Calculated properties

compound & system & theory & remark & core-level Mo 3d5/2 binding energy (from the Fermi level, calibrated to one measured line) [eV] & core-level Mo 3d5/2 binding-energy shift (relative to the substrate's own line) [eV] \\
\hline
clean Mo(110) surface & surface Mo atom (bonded to H and 10 Mo, and to 2 B of the adsorbate; level with the adsorbate-free surface's top heavy atom) beside reacted B2H6 (split into B2H5 (on Mo) and H (on Mo)), 0.89 nm⁻² coverage & RPBE ΔSCF on r2SCAN+rVV10 geometries & its lab check passed, but had no case like this; other products may be lower & 227.67 & -0.23 \\